tetragonal Zr-Ir-Pt compound ZrIr$_{2}$Pt in P4/mmm by DFT-r2SCAN => formation enthalpy -0.90 eV atom⁻¹